Calculated properties

hybrid DFT (HSE06) run on oxygen vacancy with incorporated fluorine near the interface between amorphous ZrO2 and the amorphous Al2O3 beneath it, 1.9 angstroms inside the Al2O3 (amorphous) from interface 1 (remark: one site in one model; a lower structure may be missing; not checked against measurements) finished: binding energy (positive if bound) relative to interstitial F 5.5 Å into the amorphous Al2O3 (Fermi level at the VBM of amorphous ZrO2) = 0.83 eV, binding energy (positive if bound) relative to interstitial F 5.5 Å into the amorphous Al2O3 (Fermi level at mid-gap of amorphous ZrO2) = 0.83 eV